DFT results

DFT (PBE) gives alpha-quartz SiO2 (P3221) a relative energy vs. the P6422 polymorph of -3.42 meV/atom.
r2SCAN meta-GGA gives cesium thallium trichloride (Fm-3m) (uniaxial [111] strain of -1%) a mean atomic volume of 34.8 A^3/atom.
rSCAN predicts that CrCuTe2 (P-3m1) (remark: doubtful: it includes the strain energy of another functional's geometry) has an E_form of -0.20 eV per atom.
rSCAN predicts that Hf3Si3P8 (C2) (remark: doubtful: it includes the strain energy of another functional's geometry) has an E_form of -0.44 eV per atom.
PBE+D3(BJ) predicts that MoSeTe (P21/m) (-0.8% biaxial strain in the (001) plane) has a density of electronic states g(E) within roughly 0.4 eV on either side of the Fermi level of 0.337 states/eV per atom, a total energy per atom referenced to zero strain of 1.537 meV/atom and a mean in-plane normal stress in the tension-positive convention of -1.166 GPa.
PET-OMat-S (machine-learned potential) predicts that Ti3WO8 (C2/m) ((001) in-plane biaxial strain of +2%) has a mean atomic volume of 11.3 A^3/atom.
MACE-MPA-0 (machine-learned potential) predicts that HfWCTi (R3m) (remark: without LO-TO splitting) has a highest Γ-point phonon frequency of 456 cm^-1.
rigid-ion Morse (force field) gives BaSrZr2O6 (Fm-3m) (remark: doubtful) an energy per atom referenced to the Amm2 atomic arrangement of 1.759 meV/atom.
DFT (PBEsol) gives CSi3 (P3m1) a mean atomic volume of 14.5 A^3/atom.
rev-vdW-DF2 predicts that Ga4N3P (P-6m2) has an E_form of 0.31 eV per atom.
optB88-vdW gives TiZrSr2O6 (P4/mmm) a calculated minimum direct band gap of 2.553 eV.
DFT (PBEsol) predicts that Al8Co4Sc (I4/mmm) ((110) in-plane biaxial strain of -1.6%) has a density of electronic states g(E) within roughly 0.4 eV on either side of the Fermi level of 0.649 states/eV per atom, a total energy per atom referenced to zero strain of 6.815 meV/atom and a mean in-plane normal stress in the tension-positive convention of -5.127 GPa.
HSE06 hybrid DFT predicts that scheelite-type zirconium orthosilicate has a calculated band gap of 6.09 eV. Experimentally, ZrSiO4 (amorphous) has a band gap of 6.0 eV.
HSE06 hybrid DFT predicts that Cr2YRbO6 (P4/mmm) has a largest on-site spin moment of 1.817 μB.
DFT (PBE) predicts that CoFeMn2 (Pmm2) (remark: doubtful) has a unit-cell edge length a of 2.469 angstrom, a b-axis lattice constant of 3.924 angstrom, a unit-cell edge length c of 4.302 angstrom, a crystal density of 8.951 g/cc, an avg. NN distance rNN of 2.421 angstrom and a min. Mn–1NN distance of 2.419 angstrom.
DFT (PBE) predicts that NiPtGeSi (P2_1) (uniaxial [100] strain of -1.5%) has a longest Ni–neighbour distance in the first coordination sphere of 3.071 angstrom and a mean transverse strain ε_trans of 0.755 %.